DFT results

MACE-MPA-0 (machine-learned potential) gives a neutral Ir vacancy (next to 2 Co and 10 Ir) in Ir8Co (space group I4/mmm) (27-atom cell, Ir-rich) an E_form of 2.1 eV. r2SCAN+D4 predicts that a neutral O-site vacancy (V_O) (site 4 of 4) in MgCd3Zn2O6 (magnesium cadmium zinc oxide) (space group R3) (24-atom supercell, referenced to the pure elements) has an E_form of 2.9 eV. r2SCAN predicts that a neutral Zr antisite on the As site (Zr_As) (6-fold site) in ZrTiAs2 (zirconium titanium arsenide) (space group R3m) (28-atom supercell, referenced to the pure elements) has an E_form of 5.3 eV. MS0 predicts that a neutral Te-site vacancy (V_Te) (6-fold site) in PdSnTe4 (palladium tin telluride) (space group P2/m) (24-atom supercell, referenced to the pure elements) (remark: doubtful: it includes the strain energy of another functional's geometry) has an E_form of 1.0 eV. PBEsol gives a neutral In-site vacancy (V_In) (site 2 of 2) in In3BiTe4 (indium bismuth telluride) (space group I4/mmm) (32-atom supercell, referenced to the pure elements) an E_form of 0.4 eV. r2SCAN gives a neutral Rh vacancy in RhNi (space group I41/amd) (36-atom cell, Rh-rich) an E_form of 1.9 eV. HSE06 gives a neutral Bi-site vacancy (V_Bi) in Cu3BiO4 (copper bismuth oxide) (space group Pm-3n) (32-atom supercell, referenced to the pure elements) (remark: doubtful: it includes the strain energy of another functional's geometry) an E_form of 2.9 eV. r2SCAN gives a neutral H interstitial in YbP (space group Fm-3m) (32-atom cell, P-rich) (remark: doubtful) an E_form of -0.1 eV. r2SCAN predicts that a neutral Ga-site vacancy (V_Ga) (4-fold site) in intermetallic Cs2Ga3 (space group Fmmm) (30-atom simulation cell, Cs-rich chemical potentials) has an E_form of 1.1 eV. PET-OMAD-S (machine-learned potential) predicts that a neutral Ti-on-Si antisite (next to 2 Si, 4 Ta and 2 V) in TiTa2VSi8 (space group C2) (36-atom cell, from the pure elements) has an E_form of -0.1 eV. HSE06 predicts that a neutral H interstitial in Fr2PdH6 (space group Fm-3m) (36-atom cell, from the pure elements) has an E_form of 2.2 eV. HSE06 predicts that a neutral Sc-site vacancy (V_Sc) (site 1 of 2) in Sc4GaC2Bi (space group P-6m2) (32-atom supercell, referenced to the pure elements) (remark: doubtful: it includes the strain energy of another functional's geometry) has an E_form of 5.2 eV.